Calculated properties

Calculations on a silicon dopant on a carbon site (site 3 of 3) in monoclinic Ti8C4O3 (C2/m) (on 1 of 8 sublattice sites) with r²SCAN+SOC (remark: doubtful: it includes the strain energy of another functional's geometry) yield a substitution energy of 4.05 eV.